## CaMn2P2 (space group I4/mmm), +0.5% biaxial strain in the (001) plane
MACE-MPA-0 (machine-learned potential) results
elastic strain energy: 0.520 meV per atom
average in-plane stress (tensile positive): 1.109 GPa

## BaRh3Zn2 (space group P6/mmm, no. 191), biaxial ε∥ = -2.4%, (0001) plane
vdW-DF-C09 results
elastic strain energy: 14.65 meV per atom
average in-plane stress (tensile positive): -5.731 GPa